Pd$_8$As$_2$Te [C2/m]; r²SCAN; colour parameter L* 76; redness (a*) 5; CIELAB b* (+ yellow, − blue) 2; chroma C* 6
Ir$_2$Pt [Immm]; r²SCAN; colour parameter L* 89; redness (a*) 0.00; CIELAB b* (+ yellow, − blue) 0.00; chroma C* 0.00
Ru2RhPt [Pmma]; r²SCAN; colour parameter L* 91; redness (a*) 0.00; CIELAB b* (+ yellow, − blue) 2; chroma C* 2
Sc$_4$AuAl$_{12}$ [Im$\bar{3}$m]; r²SCAN; colour parameter L* 84; redness (a*) -1; CIELAB b* (+ yellow, − blue) 8; chroma C* 8
Cu$_2$PdTe$_4$ [Imma]; r²SCAN; colour parameter L* 82; redness (a*) -5; CIELAB b* (+ yellow, − blue) 5; chroma C* 7
LaMgFeAl$_2$ [P4/mmm]; r²SCAN; colour parameter L* 75; redness (a*) -2; CIELAB b* (+ yellow, − blue) 1; chroma C* 2
Sr$_2$PtZn$_7$ [P$\bar{4}$m2]; r²SCAN; colour parameter L* 88; redness (a*) -1; CIELAB b* (+ yellow, − blue) 10; chroma C* 10
V2InC [R-3m]; r²SCAN; colour parameter L* 78; redness (a*) 0.00; CIELAB b* (+ yellow, − blue) 0.00; chroma C* 0.00
CaTaIr$_2$Al [I$\bar{4}$m2]; r²SCAN; colour parameter L* 72; redness (a*) 2; CIELAB b* (+ yellow, − blue) -3; chroma C* 4
Y$_5$Sb$_4$Se [Immm]; r²SCAN+rVV10; colour parameter L* 68; redness (a*) -1; CIELAB b* (+ yellow, − blue) 0.00; chroma C* 1
Ta$_2$RhPd$_6$ [C2/m]; r²SCAN; colour parameter L* 79; redness (a*) 1; CIELAB b* (+ yellow, − blue) 0.00; chroma C* 1
BaMgPdGa [R3m]; r²SCAN; colour parameter L* 81; redness (a*) -8; CIELAB b* (+ yellow, − blue) 30; chroma C* 31
DyAu₂Al₂ [P4/nmm, No. 129]; r²SCAN; colour parameter L* 76; redness (a*) 8; CIELAB b* (+ yellow, − blue) 4; chroma C* 9
Sc$_4$Ru$_3$Al [R$\bar{3}$m]; r²SCAN; colour parameter L* 73; redness (a*) 3; CIELAB b* (+ yellow, − blue) 3; chroma C* 4
LaMg$_2$InGe [I4mm]; r²SCAN; colour parameter L* 77; redness (a*) 1; CIELAB b* (+ yellow, − blue) 1; chroma C* 1
La5Ni2Te [I4/mcm]; r²SCAN; colour parameter L* 77; redness (a*) -3; CIELAB b* (+ yellow, − blue) 3; chroma C* 4
LaYPt$_2$ [Amm2]; r²SCAN; colour parameter L* 72; redness (a*) -4; CIELAB b* (+ yellow, − blue) -4; chroma C* 6
Y2Pt5Cu5 [Pmmm]; r²SCAN; colour parameter L* 82; redness (a*) 0.00; CIELAB b* (+ yellow, − blue) 6; chroma C* 6
Zr$_3$Ni$_2$In$_3$ [P$\bar{6}$2m]; r²SCAN; colour parameter L* 79; redness (a*) -3; CIELAB b* (+ yellow, − blue) 4; chroma C* 5
Ti$_3$Ru$_4$Ga [R$\bar{3}$m]; r²SCAN; colour parameter L* 81; redness (a*) 0.00; CIELAB b* (+ yellow, − blue) 0.00; chroma C* 0.00
Ba$_2$PdZn$_4$Ge$_3$ [P$\bar{4}$m2]; r²SCAN; colour parameter L* 78; redness (a*) -2; CIELAB b* (+ yellow, − blue) -2; chroma C* 2
MoNi2Pt6 [C2/m]; r²SCAN; colour parameter L* 88; redness (a*) 1; CIELAB b* (+ yellow, − blue) 3; chroma C* 3
Ca$_2$Mg$_5$Zn$_4$ [Immm]; r²SCAN; colour parameter L* 90; redness (a*) 0.00; CIELAB b* (+ yellow, − blue) 2; chroma C* 2
RhPtAuIn [F-43m]; r²SCAN; colour parameter L* 78; redness (a*) 3; CIELAB b* (+ yellow, − blue) 0.00; chroma C* 3